Computed values

| Compound | Symmetry | Case | Theory | Remark | Result | expt. |
|---|---|---|---|---|---|---|
| orthorhombic FeCo<sub>2</sub>Si<sub>3</sub> | P2<sub>1</sub>2<sub>1</sub>2<sub>1</sub>, #19 | - | DFT-r2SCAN | - | shear modulus G 138 GPa; modulus of elasticity 344 GPa | - |
| trigonal TaIr<sub>3</sub>Pd<sub>2</sub> | P-3m1, #164 | - | DFT-r2SCAN | - | E<sub>f</sub> -0.47 eV atom⁻¹ | - |
| rhombohedral Li<sub>2</sub>MgHf<sub>2</sub>N<sub>4</sub> | R-3m, #166 | - | DFT-r2SCAN | - | volume 10.5 Å³/atom | - |
| hexagonal BiSbSe<sub>2</sub>S | P-6m2, #187 | - | r2SCAN+D4 | - | volume 29.6 Å³/atom | - |
| orthorhombic thorium ditelluride | Pnma, #62 | - | r2SCAN+rVV10 | - | volume 31.6 Å³/atom | - |
| Pb4La2O7 | C2/m | - | DFT-HSE06 | - | calculated minimum direct band gap 2.86 eV | - |
| orthorhombic stannic oxide | Pbca, #61 | - | DFT-r2SCAN | - | E<sub>f</sub> -1.80 eV atom⁻¹ | SnO2 (tetragonal, P42/mnm): formation enthalpy = -580.7 kJ/mol (298 K) |
| tetragonal IrPd<sub>2</sub>Al<sub>2</sub>Pb | P4/nmm, #129 | - | DFT-r2SCAN | - | volume 17.5 Å³/atom | - |
| RbBa2O(PO4) | I4/mcm | - | DFT-r2SCAN | - | volume 17.1 Å³/atom | - |
| CsNb3Sn5 | P6/mmm | (0001) surface | DFT-r2SCAN | - | electron work function 2.76 eV | - |
| trigonal Th<sub>13</sub>O<sub>14</sub>Te<sub>12</sub> | P-3m1, #164 | - | r2SCAN+rVV10 | - | ρ 8.23 g/cm3; E<sub>hull</sub> (compound itself excluded from the hull) 232 meV per atom; E<sub>coh</sub> per atom 6.71 eV atom⁻¹ | - |
| rhombohedral YbGeF<sub>6</sub> | R-3, #148 | - | DFT-r2SCAN | - | E<sub>f</sub> -3.21 eV atom⁻¹ | - |
| orthorhombic HfTiSi<sub>4</sub> | Amm2, #38 | - | DFT-r2SCAN | - | volume 15.2 Å³/atom | - |
| trigonal BiAlTeO<sub>6</sub> | P-31c, #163 | - | HSEsol | - | calculated electronic band gap 3.87 eV | - |
| orthorhombic perovskite CeRhO<sub>3</sub> | - | - | r2SCAN+U | - | E<sub>f</sub> -2.48 eV atom⁻¹ | - |
| Ba8Y4Cu12O25 | Pmmm | - | DFT-r2SCAN | - | magnetic moment 0.00 μB/atom | - |
| monoclinic Sr<sub>11</sub>CaGdBi<sub>11</sub>Cu<sub>12</sub>S<sub>36</sub> | Pm, #6 | - | DFT-r2SCAN | the magnetic order is undecided | largest local moment 6.96 μ_B | - |
| monoclinic La<sub>3</sub>Bi<sub>5</sub>O<sub>12</sub> | C2/m, #12 | - | DFT-r2SCAN | - | ρ 7.62 g/cm3; E<sub>hull</sub> (compound itself excluded from the hull) 50 meV per atom; E<sub>coh</sub> per atom 5.07 eV atom⁻¹ | - |
| rhombohedral Lu<sub>4</sub>Co<sub>6</sub>NiGa | R-3m, #166 | - | DFT-r2SCAN | - | ρ 10.78 g/cm3; E<sub>coh</sub> per atom 4.73 eV atom⁻¹; electronic DOS g(E<sub>F</sub>) 0.583 per eV per atom | - |
| ThAu2TlAl | P4/nmm | - | DFT-r2SCAN | - | magnetic moment 0.00 μB/atom | - |
| monoclinic CuMgInTe<sub>3</sub> | Cm, #8 | (51-2) slab | r2SCAN+rVV10 | - | surface energy γ 0.47 J m-2 | - |
| monoclinic PbSn<sub>9</sub>O<sub>20</sub> | P2/c, #13 | - | r2SCAN+rVV10 | - | ρ 7.40 g/cm3; E<sub>hull</sub> (compound itself excluded from the hull) 14 meV per atom; E<sub>coh</sub> per atom 4.89 eV atom⁻¹ | - |
| tetragonal Ir<sub>5</sub>Si<sub>4</sub> | P4/m, #83 | (111) slab | DFT-r2SCAN | - | surface energy γ 1.08 J m-2 | - |
| tetragonal Fe<sub>3</sub>Ni<sub>4</sub> | I4/mmm, #139 | - | DFT-r2SCAN | - | ρ 8.53 g/cm3; E<sub>hull</sub> (compound itself excluded from the hull) 84 meV per atom; E<sub>coh</sub> per atom 4.69 eV atom⁻¹; electronic DOS g(E<sub>F</sub>) 0.75 per eV per atom | - |